{"formula": "SnGe2Si3N8", "sg": "C2", "xc": "r2SCAN meta-GGA", "lattice constant a [Å]": 9.476, "b [Å]": 6.793, "lattice parameter c [Å]": 6.642, "mass per unit volume [g/cm³]": 4.969, "average nearest-neighbor distance ⟨d_NN⟩ [Å]": 1.768, "interaxial angle β in the conventional cell [deg]": 134.0}
{"formula": "BiSb3SeTe5", "sg": "Cm, No. 8", "xc": "DFT-LDA", "volume [Å3/atom]": 30.6}
{"formula": "face-centered cubic Pd", "xc": "SCAN", "average DOS within approximately ±0.2 eV of the Fermi level [states/eV per atom]": 2.038, "mean carrier speed at the Fermi energy [10⁵ m/s]": 2.959}
{"formula": "AgLiTa2S6", "sg": "Cmmm, No. 65", "case": "at 6 GPa", "xc": "PET-OMAD-S (machine-learned potential)", "volume [Å3/atom]": 18.4}
{"formula": "TaWCN", "sg": "R3m, No. 160", "xc": "rVV10", "average DOS within approximately ±0.2 eV of the Fermi level [states/eV per atom]": 0.313, "mean carrier speed at the Fermi energy [10⁵ m/s]": 6.777}
{"formula": "PdNi3Ge2Si2", "sg": "Pm, No. 6", "case": "-3% [100] uniaxial strain, lateral dimensions fixed", "xc": "DFT (PBE)", "average nearest-neighbor distance ⟨d_NN⟩ [Å]": 2.331, "smallest first-neighbour distance of nickel [Å]": 2.296, "d_max from Ni to its first coordination shell [Å]": 2.825}
{"formula": "ordered Mg0.5Zn0.5GeO3", "sg": "Cm, No. 8", "xc": "DFT (PBEsol)", "lattice constant a [Å]": 12.74, "b [Å]": 3.038, "lattice parameter c [Å]": 5.800, "mass per unit volume [g/cm³]": 5.002, "average nearest-neighbor distance ⟨d_NN⟩ [Å]": 1.808, "interaxial angle β in the conventional cell [deg]": 101.8}
{"formula": "ordered CdSe0.5Te0.5", "sg": "R3m, No. 160", "xc": "BLYP", "calculated VBM–CBM gap [eV]": 0.00}